DFT results

HSE06 run on ordered SnS1.75Se0.25 (P3m1), +4.5% [0001] uniaxial strain finished: calculated band gap = 1.25 eV